crystal  space group  functional  atomic volume [Å^3/atom]
Hg$_2$Re$_3$O$_{12}$  P$\bar{3}$  DFT-r2SCAN  22.5
Co$_2$TiO$_6$  P2$_1$/c  DFT-r2SCAN  9.2